Relaxed structures from a DFT study of these cases:
- a regular Ge-Ge bond with added 2 H near the interface of GeO2 on Ge(001) (model 2)
- a regular Ge-Ge bond near the interface of GeO2 on Ge(001) (model 2)

They can include metastable forms and reference structures, such as a clean host or a free molecule. Learned potentials proposed many of the starting structures, and made any amorphous part.

A periodic cell (Ge124H6O64, charge +2), relaxed in r2SCAN:
194
Lattice="11.3532 0 0 0 11.3532 0 -0.3471 0.6245 28.2975" pbc="T T T"
O 11.118 2.506 0.066
Ge 4.557 4.312 0.102
O 6.212 8.161 0.1
Ge 7.638 1.664 0.191
O 0.676 8.41 0.183
O 3.977 9.768 0.325
O 9.874 10.174 0.882
O 9.548 4.484 1.036
Ge 5.214 8.948 1.319
Ge 2.897 5.695 1.412
Ge 5.863 2.829 1.548
Ge 11.074 9.018 1.547
Ge 8.402 5.709 1.627
Ge 8.715 11.339 1.631
Ge 2.253 0.74 1.733
Ge 0.385 2.429 1.736
Ge 1.375 4.4 2.84
Ge 4.13 7.269 2.833
Ge 9.814 7.304 2.84
Ge 6.918 10.134 2.805
Ge 4.199 1.629 2.943
Ge 1.305 10.22 3.004
Ge 9.936 1.497 3.12
Ge 6.978 4.38 3.071
Ge 11.267 5.849 4.23
Ge 5.59 0.169 4.331
Ge 2.734 8.684 4.292
Ge 8.335 8.673 4.262
Ge 8.471 2.989 4.408
Ge 2.817 3.094 4.364
Ge 5.557 5.901 4.353
Ge 11.283 0.125 4.569
Ge 1.308 7.26 5.718
Ge 4.184 10.081 5.739
Ge 1.415 1.625 5.808
Ge 7.006 1.579 5.783
Ge 9.906 4.44 5.752
Ge 4.17 4.49 5.817
Ge 7.018 7.27 5.774
Ge 9.765 10.04 5.793
Ge 2.805 0.165 7.186
Ge -0.033 3.034 7.193
Ge 5.603 3.033 7.187
Ge 8.462 5.842 7.161
Ge 2.727 5.883 7.2
Ge 11.232 8.645 7.176
Ge 5.598 8.689 7.185
Ge 8.412 11.507 7.205
Ge 4.204 1.593 8.617
Ge 9.874 1.587 8.582
Ge 1.349 4.441 8.645
Ge 7.036 4.443 8.6
Ge 9.859 7.227 8.63
Ge 4.178 7.281 8.609
Ge 1.334 10.1 8.562
Ge 7.007 10.105 8.631
Ge 2.776 3.002 10.041
Ge 8.464 3.017 9.993
Ge 5.602 5.852 10.025
Ge 2.754 8.703 10
Ge 8.424 8.652 10.016
Ge -0.047 11.531 10.008
Ge 5.622 11.55 10.045
Ge -0.07 5.835 10.07
Ge 7.05 1.645 11.447
Ge 4.173 10.127 11.411
Ge 9.888 10.067 11.381
Ge 1.358 1.593 11.482
Ge 4.199 4.419 11.462
Ge 9.856 4.398 11.463
Ge 1.377 7.27 11.45
Ge 6.997 7.269 11.476
Ge -0.058 8.671 12.841
Ge 8.474 11.496 12.752
Ge -0.062 3.013 12.917
Ge 5.644 3.06 12.915
Ge 8.424 5.812 12.861
Ge 2.801 5.851 12.885
Ge 5.536 8.711 12.855
Ge 2.816 11.528 12.879
Ge 9.857 1.502 14.238
Ge 9.897 7.205 14.231
Ge 1.411 10.058 14.248
Ge 7.027 10.157 14.168
Ge 4.238 1.594 14.323
Ge 1.333 4.493 14.346
Ge 7.038 4.468 14.404
Ge 4.2 7.25 14.351
Ge 8.296 8.547 15.452
Ge 8.424 2.888 15.633
Ge 0.01 11.451 15.637
Ge 5.874 0.346 15.68
Ge 2.922 3.135 15.685
Ge 2.601 8.492 15.727
Ge -0.153 5.853 15.822
Ge 5.919 6.231 15.812
O 7.094 7.488 16.201
H 3.739 4.044 16.606
H 5.047 10.543 16.589
Ge 1.179 1.903 16.803
O 8.923 9.277 16.921
Ge 10.026 4.05 16.998
Ge 7.147 1.68 17.31
Ge 1.002 7.404 17.345
Ge 3.776 9.743 17.394
Ge 10.416 10.063 17.378
O 0.059 3.015 17.521
O 5.36 6.015 17.492
O 0.123 8.796 18.017
O 6.004 2.811 18.121
O 9.135 4.194 18.504
O 4.534 8.657 18.542
O 9.946 11.227 18.591
O 1.69 6.574 18.747
O 3.502 1.706 18.824
Ge 5.35 7.135 18.851
O 7.259 10.3 18.96
Ge 8.306 11.728 19.025
Ge 3.106 11.336 19.111
O 1.352 11.306 19.356
Ge 5.021 2.34 19.493
O 6.804 7.635 19.694
O 4.387 6.222 19.984
Ge 9.813 4.219 20.12
O 5.729 0.916 20.222
O 10.744 5.706 20.199
Ge 1.139 5.874 20.272
Ge 7.237 9.212 20.327
H 3.784 10.736 20.319
H 8.45 1.056 20.375
O 10.82 2.831 20.483
O 1.847 4.267 20.509
O 4.893 3.498 20.759
O 8.831 9.099 20.994
O 8.393 3.975 21.08
Ge 0.967 11.327 21.109
Ge 4.925 5.164 21.263
Ge 0.933 3.06 21.425
O 10.645 11.102 21.41
O 1.697 1.505 21.577
O 1.509 6.886 21.639
O 6.286 9.956 21.616
O 1.829 10.009 21.841
O 6.429 5.707 21.934
Ge 5.731 11.597 21.852
O 3.909 8.291 22.3
Ge 9.681 9.936 22.289
Ge 7.853 4.865 22.479
O 3.751 5.351 22.527
O 4.205 11.322 22.649
Ge 2.913 6.87 22.687
O 6.521 1.484 22.755
Ge 3.279 9.855 22.798
O 9.183 5.92 22.852
O 0.514 3.644 23.006
O 10.372 8.59 23.141
O 8.702 10.94 23.331
Ge 9.324 7.358 23.829
O 7.52 3.866 23.85
O 7.678 7.971 23.969
Ge 6.729 2.369 24.248
O 0.555 11.063 24.164
H 1.251 10.4 24.33
O 2.56 6.976 24.392
O 2.881 9.743 24.514
Ge 0.91 3.28 24.675
O 2.553 2.686 24.763
Ge 8.444 11.201 25.048
O 5.322 2.843 25.144
O 7.841 1.48 25.248
O 10.216 7.061 25.276
O 5.061 8.179 25.291
O -0.149 2.112 25.428
O 0.707 4.814 25.444
Ge 3.312 8.238 25.358
Ge 6.781 8.485 25.393
O 7.123 10.193 25.61
Ge 0.106 11.751 25.707
Ge 3.8 2.729 25.98
O 9.858 11.095 26.073
Ge 10.76 5.693 26.192
O 9.36 4.696 26.533
O 7.486 7.508 26.656
O 2.522 8.189 26.893
O 1.296 11.322 26.92
O 3.856 1.273 26.96
O 3.471 4.106 27.013
H 6.602 1.776 27.239
O 5.309 6.093 27.637
O 0.123 6.399 27.611
Ge 2.674 11.761 27.955
Ge 9.168 3.853 28.064
Ge 6.597 7.197 28.134
Ge 1.307 7.619 28.063

A periodic cell (Ge124H6O64, charge +1, net moment 1 μB), relaxed in r2SCAN:
194
Lattice="11.3532 0 0 0 11.3532 0 -0.3471 0.6245 28.2975" pbc="T T T"
O 11.106 2.516 0.043
Ge 4.568 4.308 0.08
O 6.222 8.162 0.086
Ge 7.625 1.668 0.175
O 0.728 8.455 0.187
O 3.992 9.779 0.282
O 9.876 10.184 0.861
O 9.537 4.468 1.054
Ge 5.216 8.959 1.296
Ge 2.908 5.688 1.407
Ge 5.862 2.835 1.539
Ge 11.083 9.04 1.535
Ge 8.408 5.712 1.641
Ge 8.713 11.347 1.61
Ge 2.259 0.756 1.714
Ge 0.383 2.44 1.712
Ge 1.375 4.406 2.825
Ge 4.133 7.279 2.815
Ge 9.827 7.319 2.821
Ge 6.918 10.145 2.783
Ge 4.198 1.642 2.933
Ge 1.306 10.241 2.991
Ge 9.932 1.51 3.097
Ge 6.971 4.387 3.067
Ge 11.272 5.863 4.213
Ge 8.339 8.687 4.237
Ge 5.591 0.179 4.312
Ge 2.814 3.107 4.348
Ge 5.555 5.916 4.342
Ge 2.735 8.699 4.272
Ge 8.469 2.998 4.395
Ge 11.28 0.144 4.551
Ge 9.905 4.457 5.729
Ge 1.308 7.277 5.699
Ge 7.023 7.288 5.747
Ge 4.183 10.097 5.719
Ge 1.409 1.645 5.783
Ge 7.001 1.59 5.766
Ge 4.164 4.503 5.8
Ge 9.762 10.056 5.773
Ge 8.461 5.862 7.137
Ge 2.799 0.189 7.154
Ge 8.408 0.168 7.186
Ge 5.596 3.044 7.169
Ge -0.036 3.054 7.17
Ge 2.724 5.9 7.18
Ge 5.602 8.703 7.156
Ge 11.229 8.662 7.154
Ge 1.33 10.131 8.527
Ge 4.185 1.609 8.599
Ge 9.87 1.609 8.554
Ge 1.343 4.46 8.623
Ge 7.032 4.462 8.566
Ge 9.857 7.246 8.611
Ge 4.183 7.296 8.577
Ge 6.999 10.12 8.609
Ge 2.761 8.735 9.943
Ge 2.763 3.028 10.028
Ge 8.454 3.038 9.956
Ge -0.07 5.857 10.049
Ge 5.594 5.858 9.998
Ge 8.423 8.677 9.996
Ge -0.054 11.557 9.981
Ge 5.605 11.56 10.017
Ge 7.028 1.664 11.392
Ge 9.852 4.406 11.432
Ge 1.403 7.313 11.386
Ge 6.993 7.277 11.443
Ge 4.16 10.132 11.394
Ge 9.881 10.098 11.36
Ge 1.339 1.618 11.466
Ge 4.193 4.441 11.453
Ge 8.445 11.541 12.702
Ge 8.424 5.83 12.827
Ge 2.798 5.912 12.841
Ge -0.018 8.712 12.778
Ge 5.537 8.702 12.838
Ge 2.804 11.548 12.848
Ge -0.091 3.034 12.907
Ge 5.608 3.028 12.886
Ge 9.975 7.206 14.147
Ge 6.956 10.237 14.121
Ge 9.786 1.522 14.216
Ge 1.403 10.093 14.229
Ge 4.228 1.56 14.323
Ge 7.044 4.43 14.336
Ge 1.34 4.563 14.258
Ge 4.132 7.337 14.382
Ge 8.424 8.69 15.242
Ge 2.817 3.134 15.541
Ge -0.02 11.527 15.556
Ge 8.368 2.89 15.67
Ge 5.846 6.122 15.748
Ge -0.099 5.91 15.805
Ge 2.676 8.704 15.815
Ge 5.66 11.474 15.791
O 7.223 7.452 16.068
H 3.666 3.973 16.51
Ge 1.164 1.908 16.778
O 8.942 9.242 16.826
Ge 10.045 4.082 16.93
H 7.531 7.362 16.987
Ge 6.993 1.609 17.241
Ge 4.299 9.879 17.215
Ge 1.069 7.509 17.33
Ge 10.415 10.114 17.306
O 0.006 3.039 17.52
O 5.721 5.917 17.509
O 0.093 8.847 17.988
O 5.805 2.671 18.102
H 3.501 11.146 18.15
O 4.664 8.489 18.274
O 9.146 4.346 18.428
O 9.886 11.227 18.546
Ge 2.397 0.969 18.602
O 1.687 6.652 18.762
Ge 5.448 7.057 18.841
O 7.252 10.238 18.929
Ge 8.237 11.725 18.946
O 3.261 2.291 19.41
Ge 4.988 2.397 19.631
O 1.305 11.396 19.597
O 6.911 7.579 19.669
O 4.476 6.154 19.961
Ge 9.754 4.372 20.064
O 5.505 0.812 20.177
O 10.687 5.856 20.186
H 8.351 1.014 20.325
Ge 1.083 5.97 20.269
Ge 7.275 9.179 20.314
O 10.685 2.978 20.598
O 1.729 4.35 20.552
O 5.325 3.548 20.886
O 8.262 4.243 20.938
O 8.854 9.094 21.008
Ge 5.005 5.199 21.332
Ge 0.97 11.411 21.312
Ge 0.813 3.191 21.521
O 10.63 11.137 21.509
O 6.26 9.884 21.57
O 1.476 6.945 21.663
O 1.53 1.634 21.839
Ge 5.683 11.519 21.798
O 1.806 10.031 21.941
O 6.391 5.849 22.161
O 3.898 8.258 22.321
Ge 9.68 9.93 22.317
Ge 7.841 4.928 22.481
O 3.699 5.319 22.469
O 6.541 1.382 22.679
Ge 2.885 6.844 22.691
O 4.195 11.272 22.659
Ge 3.272 9.815 22.838
O 9.216 5.891 22.932
O 0.485 3.86 23.098
O 10.393 8.582 23.151
O 8.651 10.87 23.368
O 7.574 3.769 23.74
Ge 9.362 7.356 23.863
O 7.717 7.97 24.003
Ge 6.714 2.317 24.146
O 0.549 11.026 24.201
O 2.577 6.921 24.409
H 1.236 10.361 24.389
O 2.899 9.697 24.561
Ge 0.888 3.329 24.718
O 2.51 2.681 24.773
O 5.282 2.825 24.994
Ge 8.414 11.185 25.071
O 7.773 1.453 25.224
O 10.287 7.072 25.293
O 5.082 8.122 25.301
O -0.197 2.117 25.366
Ge 3.332 8.182 25.377
Ge 6.796 8.461 25.418
O 0.738 4.783 25.643
O 7.114 10.167 25.669
Ge 0.084 11.774 25.709
Ge 3.814 2.728 25.927
O 9.836 11.126 26.091
Ge 10.756 5.712 26.258
O 9.329 4.736 26.55
O 7.514 7.487 26.676
O 3.877 1.282 26.925
O 2.539 8.129 26.909
O 1.283 11.383 26.925
O 3.534 4.117 26.958
H 6.595 1.804 27.21
O 5.326 6.098 27.64
O 0.053 6.453 27.69
Ge 2.692 11.785 27.935
Ge 9.147 3.858 28.064
Ge 1.307 7.625 28.091
Ge 6.612 7.196 28.15

A periodic cell (Ge124H6O64), relaxed in r2SCAN:
194
Lattice="11.3532 0 0 0 11.3532 0 -0.3471 0.6245 28.2975" pbc="T T T"
O 11.109 2.525 0.059
Ge 4.57 4.314 0.076
O 6.208 8.175 0.092
Ge 7.632 1.674 0.18
O 0.695 8.421 0.176
O 3.991 9.793 0.298
O 9.872 10.183 0.87
O 9.538 4.496 1.038
Ge 5.213 8.968 1.314
Ge 2.91 5.696 1.414
Ge 5.858 2.837 1.541
Ge 11.08 9.032 1.537
Ge 8.4 5.724 1.643
Ge 8.713 11.35 1.621
Ge 2.254 0.764 1.727
Ge 0.38 2.45 1.731
Ge 1.372 4.417 2.839
Ge 4.13 7.286 2.832
Ge 9.818 7.324 2.837
Ge 6.913 10.153 2.801
Ge 4.192 1.649 2.946
Ge 1.3 10.241 2.996
Ge 9.926 1.515 3.111
Ge 6.967 4.393 3.07
Ge 11.263 5.869 4.231
Ge 5.58 0.185 4.332
Ge 2.725 8.704 4.291
Ge 8.332 8.692 4.258
Ge 8.458 3.003 4.411
Ge 2.806 3.113 4.366
Ge 5.551 5.916 4.358
Ge 11.272 0.144 4.563
Ge 9.891 4.464 5.75
Ge 1.296 7.284 5.719
Ge 4.169 10.105 5.744
Ge 6.988 1.597 5.786
Ge 1.396 1.65 5.802
Ge 4.155 4.507 5.82
Ge 7.014 7.29 5.768
Ge 9.752 10.063 5.793
Ge 2.78 0.197 7.187
Ge 8.393 0.172 7.208
Ge 5.581 3.046 7.196
Ge -0.052 3.06 7.194
Ge 2.714 5.907 7.2
Ge 8.449 5.865 7.17
Ge 5.591 8.705 7.178
Ge 11.215 8.667 7.18
Ge 4.169 1.616 8.637
Ge 9.848 1.617 8.578
Ge 1.33 4.47 8.644
Ge 7.011 4.465 8.598
Ge 4.17 7.302 8.602
Ge 9.845 7.254 8.645
Ge 1.307 10.138 8.561
Ge 6.986 10.122 8.633
Ge 8.428 3.036 9.99
Ge 5.572 5.861 10.032
Ge 2.751 8.745 9.97
Ge 8.406 8.683 10.032
Ge 5.583 11.549 10.048
Ge -0.085 11.567 10.013
Ge 2.742 3.044 10.062
Ge -0.073 5.869 10.082
Ge 6.996 1.653 11.426
Ge 9.837 4.414 11.446
Ge 1.404 7.329 11.426
Ge 4.14 10.127 11.444
Ge 9.85 10.115 11.405
Ge 1.321 1.62 11.489
Ge 4.163 4.46 11.501
Ge 6.971 7.281 11.475
Ge 8.417 5.835 12.842
Ge -0.002 8.757 12.805
Ge 8.384 11.526 12.768
Ge -0.116 3.038 12.92
Ge 5.559 3.007 12.913
Ge 2.799 5.954 12.92
Ge 5.508 8.681 12.894
Ge 2.782 11.566 12.886
Ge 9.971 7.248 14.128
Ge 9.756 1.533 14.235
Ge 6.853 10.256 14.206
Ge 7.016 4.413 14.308
Ge 1.299 4.579 14.27
Ge 1.421 10.104 14.301
Ge 4.203 1.55 14.392
Ge 4.111 7.376 14.519
Ge 8.39 8.705 15.226
Ge 2.746 3.135 15.569
Ge -0.038 11.557 15.575
Ge 8.312 2.883 15.673
Ge -0.12 5.962 15.801
Ge 5.884 6.068 15.779
Ge 5.438 11.333 15.934
O 7.353 7.306 16.003
Ge 2.79 8.896 15.986
H 3.594 3.997 16.524
Ge 1.033 1.993 16.844
O 8.901 9.26 16.814
Ge 9.939 4.176 16.887
H 7.664 7.222 16.92
Ge 6.919 1.538 17.178
Ge 1.102 7.561 17.303
Ge 10.389 10.106 17.288
O -0.128 3.133 17.538
O 6.049 5.654 17.515
H 3.457 0.421 17.603
O 4.97 8.05 17.658
Ge 4.34 9.786 17.818
O 0.029 8.822 17.982
O 5.829 2.661 18.105
O 9.075 4.504 18.399
Ge 2.403 1.084 18.519
O 9.889 11.222 18.544
Ge 5.622 6.875 18.739
O 1.664 6.675 18.759
Ge 8.224 11.725 18.904
O 7.277 10.204 18.955
O 3.281 2.332 19.418
O 1.682 11.18 19.526
Ge 5.009 2.395 19.621
O 6.92 7.55 19.721
O 4.553 6.09 19.872
Ge 9.712 4.422 20.017
O 5.536 0.812 20.172
O 10.657 5.887 20.221
H 8.341 1.023 20.282
Ge 1.054 5.984 20.25
Ge 7.301 9.152 20.337
O 10.619 2.995 20.517
O 1.679 4.353 20.52
O 5.352 3.522 20.906
O 8.236 4.283 20.923
O 8.865 9.023 21.059
Ge 1.051 11.331 21.153
Ge 5.024 5.184 21.298
O 10.704 11.044 21.341
Ge 0.758 3.157 21.431
O 1.501 1.599 21.646
O 6.29 9.878 21.593
O 1.466 6.941 21.659
Ge 5.691 11.509 21.781
O 1.774 10 21.996
O 6.37 5.847 22.19
O 3.912 8.25 22.292
Ge 9.757 9.924 22.276
O 3.688 5.317 22.399
Ge 7.837 4.943 22.479
O 4.178 11.27 22.603
O 6.543 1.34 22.711
Ge 2.89 6.841 22.66
Ge 3.282 9.804 22.815
O 9.221 5.89 22.946
O 0.433 3.736 23.046
O 10.438 8.59 23.168
O 8.783 10.931 23.326
O 7.581 3.765 23.726
Ge 9.382 7.369 23.851
O 7.735 7.978 23.989
Ge 6.726 2.316 24.144
O 0.56 11.06 24.198
O 2.611 6.913 24.386
H 1.249 10.389 24.354
O 2.929 9.696 24.545
O 2.531 2.7 24.736
Ge 0.888 3.3 24.674
O 5.305 2.82 25.019
Ge 8.454 11.198 25.024
O 7.812 1.462 25.209
O 10.271 7.085 25.307
O 5.1 8.123 25.303
O -0.16 2.118 25.427
Ge 3.347 8.18 25.36
Ge 6.812 8.474 25.397
O 0.728 4.798 25.528
O 7.132 10.188 25.592
Ge 0.098 11.763 25.724
Ge 3.814 2.737 25.917
O 9.846 11.117 26.089
Ge 10.77 5.702 26.223
O 9.35 4.722 26.538
O 7.519 7.524 26.68
O 3.857 1.293 26.921
O 3.534 4.128 26.949
O 2.542 8.13 26.89
O 1.288 11.35 26.943
H 6.611 1.813 27.208
O 5.333 6.103 27.637
O 0.112 6.402 27.656
Ge 2.687 11.793 27.947
Ge 9.155 3.868 28.065
Ge 6.609 7.215 28.147
Ge 1.317 7.617 28.078

A periodic cell (Ge124H6O64, charge +1, net moment 1 μB), relaxed in r2SCAN:
194
Lattice="11.3532 0 0 0 11.3532 0 -0.3471 0.6245 28.2975" pbc="T T T"
O 11.114 2.5 0.038
Ge 4.569 4.31 0.076
O 6.219 8.15 0.096
Ge 7.634 1.661 0.155
O 0.72 8.434 0.18
O 3.994 9.781 0.288
O 9.872 10.167 0.86
O 9.542 4.452 1.043
Ge 5.211 8.95 1.297
Ge 2.906 5.689 1.392
Ge 5.865 2.822 1.524
Ge 11.081 9.021 1.526
Ge 8.408 5.699 1.614
Ge 8.712 11.336 1.6
Ge 2.261 0.743 1.711
Ge 0.388 2.426 1.706
Ge 1.379 4.395 2.811
Ge 4.127 7.268 2.809
Ge 9.823 7.3 2.811
Ge 6.917 10.132 2.777
Ge 4.201 1.629 2.924
Ge 6.974 4.376 3.049
Ge 1.304 10.226 2.98
Ge 9.933 1.494 3.086
Ge 11.271 5.844 4.207
Ge 8.34 8.668 4.233
Ge 5.59 0.162 4.311
Ge 2.814 3.089 4.343
Ge 5.552 5.898 4.332
Ge 2.728 8.681 4.271
Ge 8.47 2.98 4.386
Ge 11.279 0.123 4.545
Ge 9.899 4.44 5.72
Ge 1.301 7.26 5.693
Ge 7.016 7.268 5.739
Ge 4.176 10.077 5.711
Ge 1.401 1.628 5.773
Ge 6.999 1.576 5.758
Ge 4.159 4.49 5.79
Ge 9.757 10.042 5.764
Ge 8.454 5.836 7.141
Ge 2.788 0.161 7.157
Ge -0.045 3.03 7.175
Ge 5.591 3.027 7.17
Ge 2.718 5.88 7.186
Ge 11.223 8.642 7.16
Ge 5.599 8.681 7.16
Ge 8.404 11.502 7.192
Ge 1.312 10.115 8.53
Ge 4.174 1.589 8.581
Ge 9.86 1.59 8.558
Ge 1.33 4.44 8.618
Ge 7.022 4.439 8.573
Ge 9.841 7.229 8.604
Ge 4.178 7.275 8.577
Ge 6.994 10.099 8.608
Ge 2.753 2.993 10.025
Ge 8.441 3.008 9.985
Ge 5.594 5.841 10.02
Ge 8.414 8.649 10.016
Ge 2.753 8.712 9.955
Ge -0.071 11.532 10.004
Ge 5.595 11.541 10.018
Ge -0.092 5.831 10.053
Ge 7.016 1.619 11.411
Ge 4.188 4.394 11.436
Ge 9.824 4.401 11.445
Ge 1.384 7.28 11.374
Ge 4.146 10.127 11.385
Ge 9.866 10.071 11.382
Ge 1.327 1.599 11.469
Ge 6.985 7.264 11.47
Ge 2.78 5.856 12.814
Ge -0.017 8.678 12.796
Ge 8.409 11.476 12.758
Ge -0.11 3.016 12.911
Ge 5.613 3.006 12.903
Ge 8.406 5.809 12.887
Ge 5.513 8.705 12.855
Ge 2.799 11.531 12.866
Ge 9.775 1.498 14.211
Ge 9.953 7.225 14.173
Ge 1.397 10.074 14.236
Ge 6.929 10.183 14.208
Ge 4.201 1.574 14.327
Ge 1.318 4.541 14.254
Ge 4.113 7.271 14.315
Ge 6.979 4.431 14.381
Ge 8.306 8.528 15.378
Ge 8.376 2.898 15.648
Ge 2.775 3.116 15.556
Ge -0.045 11.495 15.556
Ge -0.11 5.896 15.796
Ge 5.887 6.24 15.777
Ge 2.671 8.635 15.779
Ge 5.646 11.557 15.832
O 7.432 7.091 15.939
H 5.743 8.612 16.281
H 3.624 3.964 16.512
Ge 1.165 1.836 16.805
Ge 10.061 4.054 16.935
O 8.844 9.263 16.884
Ge 4.644 9.533 16.866
Ge 7.027 1.665 17.262
Ge 1.057 7.489 17.322
Ge 10.352 10.078 17.284
O 0.006 2.985 17.518
O 5.362 6.199 17.479
O 0.056 8.817 17.944
H 3.609 11.295 18.025
O 5.854 2.766 18.083
O 9.165 4.295 18.437
Ge 2.495 0.872 18.541
O 4.527 8.841 18.531
O 9.92 11.249 18.515
O 1.683 6.64 18.749
Ge 5.31 7.296 18.863
Ge 8.291 0.434 18.958
O 7.262 10.342 18.966
O 3.272 2.287 19.291
Ge 4.981 2.473 19.58
O 1.496 11.228 19.575
O 6.804 7.695 19.701
O 4.399 6.329 20.002
Ge 9.794 4.328 20.064
O 5.547 0.921 20.169
O 10.719 5.815 20.204
H 8.442 1.108 20.316
Ge 1.115 5.962 20.272
Ge 7.252 9.263 20.333
O 10.758 2.934 20.525
O 1.793 4.358 20.576
O 5.277 3.658 20.809
O 8.337 4.156 20.99
O 8.835 9.12 21.022
Ge 1.027 11.368 21.247
Ge 5.012 5.309 21.284
O 10.676 11.129 21.431
Ge 0.866 3.151 21.473
O 1.507 6.968 21.645
O 6.287 9.998 21.616
O 1.602 1.599 21.74
Ge 5.67 11.619 21.785
O 1.776 10.019 22.037
O 6.454 5.906 22.056
O 3.937 8.321 22.343
Ge 9.705 9.97 22.289
Ge 7.858 4.955 22.458
O 3.771 5.399 22.502
O 4.155 11.359 22.599
O 6.508 1.474 22.698
Ge 2.914 6.905 22.678
Ge 3.297 9.874 22.849
O 9.231 5.924 22.914
O 0.464 3.767 23.057
O 10.402 8.626 23.15
O 8.716 10.957 23.343
O 7.52 3.872 23.772
Ge 9.365 7.393 23.837
O 7.719 8.005 23.983
Ge 6.714 2.388 24.165
O 0.54 11.074 24.211
O 2.562 7.005 24.391
H 1.236 10.413 24.37
O 2.97 9.779 24.588
Ge 0.891 3.323 24.69
O 2.525 2.701 24.753
Ge 8.424 11.233 25.041
O 5.308 2.859 25.08
O 7.798 1.507 25.209
O 10.26 7.101 25.289
O 5.098 8.125 25.335
O -0.172 2.145 25.43
Ge 3.348 8.235 25.369
Ge 6.807 8.498 25.397
O 0.732 4.819 25.549
O 7.116 10.211 25.623
Ge 0.077 11.79 25.73
Ge 3.802 2.741 25.935
O 9.822 11.157 26.1
Ge 10.76 5.725 26.211
O 9.347 4.735 26.534
O 7.527 7.53 26.664
O 3.858 1.287 26.925
O 2.553 8.156 26.906
O 3.489 4.113 26.985
O 1.266 11.366 26.95
H 6.599 1.777 27.201
O 5.343 6.076 27.623
O 0.082 6.434 27.652
Ge 2.686 11.778 27.932
Ge 9.164 3.852 28.04
Ge 6.617 7.194 28.12
Ge 1.316 7.621 28.061
